Relaxed structures from a DFT study of the reaction BH2* → BH* + H* (decomposition of an adsorbed fragment; the group's H moves to a surface Si atom that is three or more bonds from its site, and its B atom bonds to a surface Si atom that is two bonds from its site) at two neighbouring rebonded atoms at a step's foot (Si-BH2 and Si-H) on otherwise clean Si(001)-2×1 with rebonded SB steps

They can include metastable forms and reference structures, such as a clean host or a free molecule. Learned potentials proposed many of the starting structures, and made any amorphous part.

A slab (BH67Si204, net moment 2 μB), relaxed in r2SCAN+rVV10 with the first 128 atoms held:
272
Lattice="15.3748 0 0 0 30.7495 0 0 0 22.5" pbc="T T F"
H 1.922 0.789 6
H 5.766 0.789 6
H 9.609 0.789 6
H 13.453 0.789 6
H 1.922 3.055 6
H 5.766 3.055 6
H 9.609 3.055 6
H 13.453 3.055 6
H 1.922 4.633 6
H 5.766 4.633 6
H 9.609 4.633 6
H 13.453 4.633 6
H 1.922 6.899 6
H 5.766 6.899 6
H 9.609 6.899 6
H 13.453 6.899 6
H 1.922 8.476 6
H 5.766 8.476 6
H 9.609 8.476 6
H 13.453 8.476 6
H 1.922 10.742 6
H 5.766 10.742 6
H 9.609 10.742 6
H 13.453 10.742 6
H 1.922 12.32 6
H 5.766 12.32 6
H 9.609 12.32 6
H 13.453 12.32 6
H 1.922 14.586 6
H 5.766 14.586 6
H 9.609 14.586 6
H 13.453 14.586 6
H 1.922 16.164 6
H 5.766 16.164 6
H 9.609 16.164 6
H 13.453 16.164 6
H 1.922 18.43 6
H 5.766 18.43 6
H 9.609 18.43 6
H 13.453 18.43 6
H 1.922 20.007 6
H 5.766 20.007 6
H 9.609 20.007 6
H 13.453 20.007 6
H 1.922 22.273 6
H 5.766 22.273 6
H 9.609 22.273 6
H 13.453 22.273 6
H 1.922 23.851 6
H 5.766 23.851 6
H 9.609 23.851 6
H 13.453 23.851 6
H 1.922 26.117 6
H 5.766 26.117 6
H 9.609 26.117 6
H 13.453 26.117 6
H 1.922 27.695 6
H 5.766 27.695 6
H 9.609 27.695 6
H 13.453 27.695 6
H 1.922 29.961 6
H 5.766 29.961 6
H 9.609 29.961 6
H 13.453 29.961 6
Si 1.922 1.922 6.968
Si 5.766 1.922 6.968
Si 9.609 1.922 6.968
Si 13.453 1.922 6.968
Si 1.922 5.766 6.968
Si 5.766 5.766 6.968
Si 9.609 5.766 6.968
Si 13.453 5.766 6.968
Si 1.922 9.609 6.968
Si 5.766 9.609 6.968
Si 9.609 9.609 6.968
Si 13.453 9.609 6.968
Si 1.922 13.453 6.968
Si 5.766 13.453 6.968
Si 9.609 13.453 6.968
Si 13.453 13.453 6.968
Si 1.922 17.297 6.968
Si 5.766 17.297 6.968
Si 9.609 17.297 6.968
Si 13.453 17.297 6.968
Si 1.922 21.14 6.968
Si 5.766 21.14 6.968
Si 9.609 21.14 6.968
Si 13.453 21.14 6.968
Si 1.922 24.984 6.968
Si 5.766 24.984 6.968
Si 9.609 24.984 6.968
Si 13.453 24.984 6.968
Si 1.922 28.828 6.968
Si 5.766 28.828 6.968
Si 9.609 28.828 6.968
Si 13.453 28.828 6.968
Si 0 1.922 8.327
Si 3.844 1.922 8.327
Si 7.687 1.922 8.327
Si 11.531 1.922 8.327
Si 0 5.766 8.327
Si 3.844 5.766 8.327
Si 7.687 5.766 8.327
Si 11.531 5.766 8.327
Si 0 9.609 8.327
Si 3.844 9.609 8.327
Si 7.687 9.609 8.327
Si 11.531 9.609 8.327
Si 0 13.453 8.327
Si 3.844 13.453 8.327
Si 7.687 13.453 8.327
Si 11.531 13.453 8.327
Si 0 17.297 8.327
Si 3.844 17.297 8.327
Si 7.687 17.297 8.327
Si 11.531 17.297 8.327
Si 0 21.14 8.327
Si 3.844 21.14 8.327
Si 7.687 21.14 8.327
Si 11.531 21.14 8.327
Si 0 24.984 8.327
Si 3.844 24.984 8.327
Si 7.687 24.984 8.327
Si 11.531 24.984 8.327
Si 0 28.828 8.327
Si 3.844 28.828 8.327
Si 7.687 28.828 8.327
Si 11.531 28.828 8.327
Si -0.001 3.834 9.614
Si 7.686 3.835 9.614
Si 3.847 3.85 9.627
Si 11.526 3.85 9.626
Si 3.843 11.531 9.61
Si 7.677 11.53 9.607
Si 11.526 11.514 9.636
Si 15.37 11.513 9.64
Si 0.016 26.906 9.619
Si 3.893 26.922 9.617
Si 7.703 26.907 9.617
Si 11.583 26.922 9.617
Si 3.861 15.38 9.668
Si 7.673 15.381 9.671
Si 11.552 15.375 9.676
Si 15.355 15.376 9.679
Si 3.877 19.221 9.716
Si 7.661 19.219 9.713
Si 11.562 19.221 9.716
Si 15.347 19.219 9.713
Si 3.847 23.061 9.674
Si 7.647 23.064 9.668
Si 11.535 23.061 9.674
Si 15.331 23.064 9.667
Si 0.011 7.715 9.813
Si 3.825 7.697 9.755
Si 7.709 7.691 9.769
Si 11.518 7.721 9.801
Si 3.834 30.734 9.786
Si 7.686 30.725 9.778
Si 11.536 30.734 9.787
Si 15.373 30.724 9.785
Si 1.917 3.838 10.942
Si 13.456 3.843 10.943
Si 5.774 3.874 10.942
Si 9.599 3.873 10.941
Si 1.937 11.437 10.927
Si 9.578 11.428 10.914
Si 5.761 11.637 10.912
Si 1.959 26.935 10.886
Si 9.647 26.936 10.883
Si 13.448 11.55 10.964
Si 1.927 15.348 10.971
Si 9.611 15.344 10.972
Si 1.923 19.215 11.014
Si 9.609 19.217 11.017
Si 1.894 23.074 10.957
Si 9.585 23.075 10.96
Si 5.806 26.865 10.968
Si 13.494 26.866 10.972
Si 5.758 7.676 11.124
Si 13.452 15.402 11.091
Si 5.765 15.454 11.062
Si 5.744 23.031 11.078
Si 13.431 23.03 11.079
Si 13.447 7.754 11.237
Si 5.773 19.236 11.184
Si 13.458 19.228 11.185
Si 1.912 30.699 11.231
Si 5.763 30.666 11.209
Si 9.605 30.68 11.211
Si 13.457 30.689 11.23
Si 1.954 7.741 11.262
Si 9.594 7.734 11.266
Si 5.761 9.771 12.249
Si 1.929 13.365 12.192
Si 9.606 13.353 12.176
Si 1.928 25.04 12.208
Si 9.614 25.043 12.204
Si 5.766 13.5 12.322
Si 1.924 17.257 12.322
Si 9.606 17.255 12.318
Si 1.902 21.171 12.306
Si 9.589 21.173 12.311
Si 5.794 1.984 12.415
Si 9.572 1.992 12.419
Si 13.443 13.431 12.363
Si 5.743 24.986 12.356
Si 13.428 24.986 12.362
Si 1.801 2.007 12.465
Si 13.567 2.003 12.462
Si 2.026 5.671 12.462
Si 5.709 5.677 12.45
Si 9.662 5.663 12.457
Si 13.356 5.686 12.458
Si 13.445 9.825 12.55
Si 2.006 28.637 12.537
Si 9.692 28.634 12.535
Si 2.057 9.79 12.632
Si 9.495 9.792 12.617
Si 5.759 17.286 12.567
Si 13.445 17.266 12.56
Si 5.776 21.194 12.562
Si 13.463 21.192 12.566
Si 5.658 28.619 12.553
Si 13.35 28.626 12.554
Si 3.812 2.937 13.189
Si 11.561 2.935 13.192
Si 0 4.781 13.199
Si 7.683 27.731 13.342
Si 15.372 27.731 13.339
Si 7.721 13.088 13.546
Si 7.68 2.726 13.594
Si 7.683 5.127 13.627
Si 0.047 13.016 13.587
Si 11.463 13.032 13.582
Si 3.814 13.113 13.558
Si 0.043 25.289 13.577
Si 7.73 25.284 13.575
Si 3.809 25.483 13.613
Si 11.491 25.494 13.614
Si 0.049 10.546 13.708
Si 11.479 10.548 13.756
Si 7.509 10.646 13.785
Si 4.033 10.666 13.797
Si 0.092 17.182 13.818
Si 3.735 17.182 13.838
Si 7.786 17.177 13.816
Si 11.421 17.171 13.825
Si 3.735 21.271 13.787
Si 11.423 21.305 13.794
Si 0.107 21.416 13.836
Si 7.794 21.394 13.834
Si 15.37 2.55 13.92
Si 3.863 5.154 13.874
Si 11.518 5.152 13.87
Si 3.813 27.982 13.99
Si 11.503 27.986 13.983
B 5.769 9.822 14.339
Si 2.902 23.466 14.422
Si 10.558 23.488 14.417
Si 0.901 15.027 14.525
Si 0.86 19.295 14.607
H 5.76 8.664 14.65
Si 8.438 15.047 14.735
Si 10.716 15.032 14.677
Si 8.458 19.28 14.718
Si 3.155 15.057 14.824
Si 10.716 19.25 14.765
Si 3.102 19.244 14.881
H 7.677 5.607 15.04
Si 8.333 23.445 15.067
Si 0.672 23.454 15.063
H 11.52 10.088 15.174

A slab (BH67Si204), relaxed in r2SCAN+rVV10 with the first 128 atoms held:
272
Lattice="15.3748 0 0 0 30.7495 0 0 0 22.5" pbc="T T F"
H 1.922 0.789 6
H 5.766 0.789 6
H 9.609 0.789 6
H 13.453 0.789 6
H 1.922 3.055 6
H 5.766 3.055 6
H 9.609 3.055 6
H 13.453 3.055 6
H 1.922 4.633 6
H 5.766 4.633 6
H 9.609 4.633 6
H 13.453 4.633 6
H 1.922 6.899 6
H 5.766 6.899 6
H 9.609 6.899 6
H 13.453 6.899 6
H 1.922 8.476 6
H 5.766 8.476 6
H 9.609 8.476 6
H 13.453 8.476 6
H 1.922 10.742 6
H 5.766 10.742 6
H 9.609 10.742 6
H 13.453 10.742 6
H 1.922 12.32 6
H 5.766 12.32 6
H 9.609 12.32 6
H 13.453 12.32 6
H 1.922 14.586 6
H 5.766 14.586 6
H 9.609 14.586 6
H 13.453 14.586 6
H 1.922 16.164 6
H 5.766 16.164 6
H 9.609 16.164 6
H 13.453 16.164 6
H 1.922 18.43 6
H 5.766 18.43 6
H 9.609 18.43 6
H 13.453 18.43 6
H 1.922 20.007 6
H 5.766 20.007 6
H 9.609 20.007 6
H 13.453 20.007 6
H 1.922 22.273 6
H 5.766 22.273 6
H 9.609 22.273 6
H 13.453 22.273 6
H 1.922 23.851 6
H 5.766 23.851 6
H 9.609 23.851 6
H 13.453 23.851 6
H 1.922 26.117 6
H 5.766 26.117 6
H 9.609 26.117 6
H 13.453 26.117 6
H 1.922 27.695 6
H 5.766 27.695 6
H 9.609 27.695 6
H 13.453 27.695 6
H 1.922 29.961 6
H 5.766 29.961 6
H 9.609 29.961 6
H 13.453 29.961 6
Si 1.922 1.922 6.968
Si 5.766 1.922 6.968
Si 9.609 1.922 6.968
Si 13.453 1.922 6.968
Si 1.922 5.766 6.968
Si 5.766 5.766 6.968
Si 9.609 5.766 6.968
Si 13.453 5.766 6.968
Si 1.922 9.609 6.968
Si 5.766 9.609 6.968
Si 9.609 9.609 6.968
Si 13.453 9.609 6.968
Si 1.922 13.453 6.968
Si 5.766 13.453 6.968
Si 9.609 13.453 6.968
Si 13.453 13.453 6.968
Si 1.922 17.297 6.968
Si 5.766 17.297 6.968
Si 9.609 17.297 6.968
Si 13.453 17.297 6.968
Si 1.922 21.14 6.968
Si 5.766 21.14 6.968
Si 9.609 21.14 6.968
Si 13.453 21.14 6.968
Si 1.922 24.984 6.968
Si 5.766 24.984 6.968
Si 9.609 24.984 6.968
Si 13.453 24.984 6.968
Si 1.922 28.828 6.968
Si 5.766 28.828 6.968
Si 9.609 28.828 6.968
Si 13.453 28.828 6.968
Si 0 1.922 8.327
Si 3.844 1.922 8.327
Si 7.687 1.922 8.327
Si 11.531 1.922 8.327
Si 0 5.766 8.327
Si 3.844 5.766 8.327
Si 7.687 5.766 8.327
Si 11.531 5.766 8.327
Si 0 9.609 8.327
Si 3.844 9.609 8.327
Si 7.687 9.609 8.327
Si 11.531 9.609 8.327
Si 0 13.453 8.327
Si 3.844 13.453 8.327
Si 7.687 13.453 8.327
Si 11.531 13.453 8.327
Si 0 17.297 8.327
Si 3.844 17.297 8.327
Si 7.687 17.297 8.327
Si 11.531 17.297 8.327
Si 0 21.14 8.327
Si 3.844 21.14 8.327
Si 7.687 21.14 8.327
Si 11.531 21.14 8.327
Si 0 24.984 8.327
Si 3.844 24.984 8.327
Si 7.687 24.984 8.327
Si 11.531 24.984 8.327
Si 0 28.828 8.327
Si 3.844 28.828 8.327
Si 7.687 28.828 8.327
Si 11.531 28.828 8.327
Si 0 3.833 9.614
Si 7.686 3.834 9.616
Si 3.841 3.854 9.616
Si 11.533 3.854 9.615
Si 0.004 11.512 9.636
Si 3.825 11.534 9.612
Si 7.693 11.545 9.632
Si 11.547 11.521 9.644
Si 0.013 26.907 9.618
Si 3.891 26.921 9.619
Si 7.7 26.907 9.619
Si 11.577 26.922 9.621
Si 3.853 15.377 9.659
Si 7.647 15.376 9.652
Si 11.567 15.369 9.667
Si 15.361 15.371 9.676
Si 3.872 19.219 9.714
Si 7.65 19.217 9.711
Si 11.567 19.219 9.713
Si 15.353 19.217 9.707
Si 3.842 23.06 9.675
Si 7.644 23.062 9.669
Si 11.534 23.059 9.675
Si 15.329 23.062 9.67
Si 0.016 7.713 9.815
Si 3.815 7.699 9.762
Si 7.703 7.688 9.764
Si 11.532 7.724 9.804
Si -0.001 30.723 9.784
Si 3.841 30.736 9.793
Si 7.685 30.723 9.785
Si 11.529 30.736 9.793
Si 1.92 3.843 10.941
Si 5.764 3.838 10.939
Si 9.61 3.845 10.936
Si 13.454 3.845 10.94
Si 1.926 11.427 10.946
Si 5.75 11.628 10.904
Si 9.598 15.366 10.914
Si 1.956 26.936 10.888
Si 9.64 26.935 10.892
Si 9.619 11.472 10.959
Si 13.466 11.515 10.964
Si 1.929 15.335 10.972
Si 1.923 19.209 11.017
Si 9.606 19.22 11.003
Si 1.89 23.072 10.962
Si 9.583 23.071 10.961
Si 5.804 26.863 10.972
Si 13.49 26.86 10.972
Si 5.758 7.682 11.121
Si 5.751 15.441 11.052
Si 13.461 15.378 11.086
Si 5.74 23.025 11.078
Si 13.427 23.018 11.085
Si 9.589 7.747 11.248
Si 13.456 7.77 11.246
Si 5.764 19.223 11.186
Si 13.466 19.218 11.174
Si 1.913 30.7 11.228
Si 5.768 30.685 11.228
Si 9.601 30.702 11.229
Si 13.456 30.688 11.227
Si 1.951 7.772 11.281
Si 1.924 13.362 12.212
Si 9.586 13.449 12.239
Si 1.926 25.04 12.205
Si 9.624 25.036 12.207
Si 5.762 9.773 12.254
Si 5.736 13.487 12.308
Si 1.924 17.25 12.317
Si 9.571 17.252 12.271
Si 1.899 21.162 12.311
Si 9.597 21.166 12.314
Si 13.515 13.402 12.352
Si 5.737 24.979 12.359
Si 13.433 24.977 12.362
Si 1.81 2.007 12.459
Si 5.865 1.999 12.454
Si 9.5 2.013 12.458
Si 13.557 2.003 12.456
Si 2.033 5.681 12.456
Si 5.659 5.683 12.452
Si 9.714 5.679 12.459
Si 13.356 5.691 12.45
Si 13.464 17.247 12.529
Si 2.007 28.64 12.536
Si 9.692 28.642 12.544
Si 9.486 9.801 12.632
Si 13.559 9.83 12.575
Si 5.729 17.262 12.558
Si 5.762 21.182 12.56
Si 13.466 21.168 12.568
Si 5.665 28.621 12.554
Si 13.356 28.622 12.551
Si 1.96 9.816 12.672
Si 3.84 2.9 13.19
Si 11.531 2.903 13.191
Si 0.005 4.787 13.191
Si 7.685 4.785 13.186
Si 0.002 27.724 13.338
Si 7.687 27.731 13.352
Si 0.059 12.864 13.631
Si 11.556 12.926 13.572
Si 3.808 13.122 13.574
Si 7.673 13.088 13.56
Si 0.045 25.281 13.58
Si 7.731 25.273 13.568
Si 3.802 25.474 13.618
Si 11.493 25.454 13.617
Si 11.516 10.448 13.726
Si 11.413 17.143 13.741
Si 7.497 10.641 13.801
Si 4.004 10.668 13.782
Si 0.093 17.125 13.808
Si 3.718 17.093 13.845
Si 7.76 17.1 13.788
Si 3.728 21.249 13.796
Si 11.427 21.21 13.804
Si 0.105 21.394 13.845
Si 7.785 21.368 13.825
Si 7.68 2.557 13.903
Si 15.37 2.556 13.907
Si 3.846 5.128 13.903
Si 11.539 5.132 13.897
Si 3.817 27.976 13.982
Si 11.51 27.965 13.973
Si 0.044 10.385 14.064
B 5.739 9.836 14.342
Si 0.94 14.916 14.403
Si 10.678 14.91 14.421
Si 10.613 23.418 14.432
Si 2.892 23.452 14.418
Si 0.867 19.255 14.545
Si 8.542 19.215 14.564
H 5.737 8.676 14.651
Si 3.091 19.192 14.825
Si 8.322 14.986 14.874
Si 10.762 19.161 14.876
Si 3.178 15.012 14.964
Si 8.382 23.413 15.004
Si 0.664 23.44 15.066
H 11.529 10.078 15.172
H 8.053 15.057 16.339

A slab (BH67Si204), relaxed in r2SCAN+rVV10 with the first 128 atoms held:
272
Lattice="15.3748 0 0 0 30.7495 0 0 0 22.5" pbc="T T F"
H 1.922 0.789 6
H 5.766 0.789 6
H 9.609 0.789 6
H 13.453 0.789 6
H 1.922 3.055 6
H 5.766 3.055 6
H 9.609 3.055 6
H 13.453 3.055 6
H 1.922 4.633 6
H 5.766 4.633 6
H 9.609 4.633 6
H 13.453 4.633 6
H 1.922 6.899 6
H 5.766 6.899 6
H 9.609 6.899 6
H 13.453 6.899 6
H 1.922 8.476 6
H 5.766 8.476 6
H 9.609 8.476 6
H 13.453 8.476 6
H 1.922 10.742 6
H 5.766 10.742 6
H 9.609 10.742 6
H 13.453 10.742 6
H 1.922 12.32 6
H 5.766 12.32 6
H 9.609 12.32 6
H 13.453 12.32 6
H 1.922 14.586 6
H 5.766 14.586 6
H 9.609 14.586 6
H 13.453 14.586 6
H 1.922 16.164 6
H 5.766 16.164 6
H 9.609 16.164 6
H 13.453 16.164 6
H 1.922 18.43 6
H 5.766 18.43 6
H 9.609 18.43 6
H 13.453 18.43 6
H 1.922 20.007 6
H 5.766 20.007 6
H 9.609 20.007 6
H 13.453 20.007 6
H 1.922 22.273 6
H 5.766 22.273 6
H 9.609 22.273 6
H 13.453 22.273 6
H 1.922 23.851 6
H 5.766 23.851 6
H 9.609 23.851 6
H 13.453 23.851 6
H 1.922 26.117 6
H 5.766 26.117 6
H 9.609 26.117 6
H 13.453 26.117 6
H 1.922 27.695 6
H 5.766 27.695 6
H 9.609 27.695 6
H 13.453 27.695 6
H 1.922 29.961 6
H 5.766 29.961 6
H 9.609 29.961 6
H 13.453 29.961 6
Si 1.922 1.922 6.968
Si 5.766 1.922 6.968
Si 9.609 1.922 6.968
Si 13.453 1.922 6.968
Si 1.922 5.766 6.968
Si 5.766 5.766 6.968
Si 9.609 5.766 6.968
Si 13.453 5.766 6.968
Si 1.922 9.609 6.968
Si 5.766 9.609 6.968
Si 9.609 9.609 6.968
Si 13.453 9.609 6.968
Si 1.922 13.453 6.968
Si 5.766 13.453 6.968
Si 9.609 13.453 6.968
Si 13.453 13.453 6.968
Si 1.922 17.297 6.968
Si 5.766 17.297 6.968
Si 9.609 17.297 6.968
Si 13.453 17.297 6.968
Si 1.922 21.14 6.968
Si 5.766 21.14 6.968
Si 9.609 21.14 6.968
Si 13.453 21.14 6.968
Si 1.922 24.984 6.968
Si 5.766 24.984 6.968
Si 9.609 24.984 6.968
Si 13.453 24.984 6.968
Si 1.922 28.828 6.968
Si 5.766 28.828 6.968
Si 9.609 28.828 6.968
Si 13.453 28.828 6.968
Si 0 1.922 8.327
Si 3.844 1.922 8.327
Si 7.687 1.922 8.327
Si 11.531 1.922 8.327
Si 0 5.766 8.327
Si 3.844 5.766 8.327
Si 7.687 5.766 8.327
Si 11.531 5.766 8.327
Si 0 9.609 8.327
Si 3.844 9.609 8.327
Si 7.687 9.609 8.327
Si 11.531 9.609 8.327
Si 0 13.453 8.327
Si 3.844 13.453 8.327
Si 7.687 13.453 8.327
Si 11.531 13.453 8.327
Si 0 17.297 8.327
Si 3.844 17.297 8.327
Si 7.687 17.297 8.327
Si 11.531 17.297 8.327
Si 0 21.14 8.327
Si 3.844 21.14 8.327
Si 7.687 21.14 8.327
Si 11.531 21.14 8.327
Si 0 24.984 8.327
Si 3.844 24.984 8.327
Si 7.687 24.984 8.327
Si 11.531 24.984 8.327
Si 0 28.828 8.327
Si 3.844 28.828 8.327
Si 7.687 28.828 8.327
Si 11.531 28.828 8.327
Si 0.001 3.833 9.615
Si 7.687 3.834 9.615
Si 3.842 3.854 9.616
Si 11.533 3.854 9.616
Si 0.004 11.512 9.636
Si 3.825 11.534 9.612
Si 7.692 11.544 9.632
Si 11.545 11.521 9.645
Si 0.013 26.907 9.618
Si 3.891 26.922 9.619
Si 7.699 26.908 9.618
Si 11.576 26.922 9.62
Si 3.855 15.378 9.659
Si 7.649 15.377 9.654
Si 11.569 15.369 9.667
Si 15.364 15.371 9.674
Si 3.871 19.219 9.713
Si 7.649 19.217 9.711
Si 11.564 19.219 9.714
Si 15.353 19.217 9.707
Si 3.844 23.06 9.676
Si 7.647 23.061 9.672
Si 11.536 23.059 9.675
Si 15.332 23.062 9.669
Si 0.016 7.713 9.815
Si 3.815 7.699 9.761
Si 7.703 7.688 9.765
Si 11.531 7.723 9.804
Si 3.841 30.736 9.792
Si 7.685 30.723 9.784
Si 11.529 30.736 9.793
Si 15.373 30.723 9.784
Si 1.921 3.843 10.941
Si 5.765 3.838 10.939
Si 9.609 3.844 10.936
Si 13.455 3.843 10.94
Si 1.926 11.427 10.945
Si 5.749 11.628 10.904
Si 9.602 15.366 10.916
Si 1.955 26.939 10.889
Si 9.638 26.938 10.89
Si 9.616 11.469 10.96
Si 13.465 11.514 10.964
Si 1.931 15.335 10.972
Si 1.922 19.21 11.017
Si 9.602 19.221 11.006
Si 1.892 23.073 10.963
Si 9.587 23.071 10.965
Si 5.803 26.866 10.973
Si 13.489 26.86 10.971
Si 5.758 7.683 11.122
Si 5.753 15.441 11.052
Si 13.465 15.375 11.082
Si 5.743 23.025 11.079
Si 13.43 23.02 11.082
Si 9.588 7.746 11.248
Si 13.455 7.768 11.245
Si 5.761 19.222 11.184
Si 13.464 19.218 11.173
Si 1.913 30.701 11.228
Si 5.768 30.686 11.227
Si 9.601 30.703 11.228
Si 13.456 30.687 11.228
Si 1.952 7.771 11.281
Si 1.925 13.362 12.211
Si 9.584 13.446 12.238
Si 1.927 25.042 12.206
Si 9.623 25.04 12.205
Si 5.762 9.773 12.255
Si 5.735 13.486 12.306
Si 1.924 17.25 12.316
Si 9.57 17.253 12.271
Si 1.899 21.163 12.311
Si 9.596 21.166 12.32
Si 13.515 13.401 12.352
Si 5.735 24.98 12.357
Si 13.432 24.978 12.36
Si 1.812 2.007 12.458
Si 5.866 2 12.453
Si 9.499 2.012 12.458
Si 13.557 2.002 12.457
Si 2.034 5.682 12.456
Si 5.66 5.683 12.452
Si 9.712 5.677 12.459
Si 13.356 5.69 12.45
Si 13.469 17.244 12.524
Si 2.008 28.642 12.538
Si 9.692 28.643 12.543
Si 9.484 9.799 12.633
Si 13.556 9.827 12.574
Si 5.729 17.264 12.558
Si 5.76 21.18 12.559
Si 13.471 21.171 12.563
Si 5.662 28.625 12.556
Si 13.352 28.621 12.551
Si 1.963 9.815 12.67
Si 3.841 2.901 13.189
Si 11.531 2.899 13.193
Si 0.006 4.788 13.191
Si 7.684 4.779 13.186
Si 0.001 27.726 13.335
Si 7.685 27.737 13.351
Si 0.06 12.865 13.63
Si 11.556 12.921 13.569
Si 3.807 13.123 13.575
Si 7.67 13.088 13.56
Si 0.045 25.284 13.579
Si 7.728 25.277 13.564
Si 3.802 25.478 13.618
Si 11.492 25.464 13.613
Si 11.514 10.444 13.724
Si 11.421 17.112 13.733
Si 7.496 10.641 13.804
Si 4.003 10.669 13.783
Si 0.095 17.126 13.808
Si 3.718 17.094 13.845
Si 7.763 17.12 13.785
Si 3.727 21.249 13.796
Si 11.436 21.238 13.802
Si 7.782 21.34 13.825
Si 0.106 21.397 13.845
Si 7.679 2.55 13.907
Si 15.372 2.557 13.906
Si 3.847 5.128 13.904
Si 11.539 5.129 13.894
Si 3.816 27.981 13.99
Si 11.508 27.972 13.981
Si 0.045 10.386 14.055
B 5.737 9.836 14.343
Si 0.947 14.916 14.399
Si 10.663 14.898 14.414
Si 10.607 23.43 14.429
Si 2.897 23.453 14.42
Si 0.869 19.258 14.54
H 5.736 8.676 14.652
Si 8.452 19.209 14.705
Si 3.091 19.193 14.829
Si 10.717 19.162 14.772
Si 8.309 14.995 14.87
Si 3.181 15.013 14.97
Si 8.375 23.402 14.979
Si 0.667 23.444 15.061
H 11.528 10.079 15.171
H 8.053 15.062 16.337
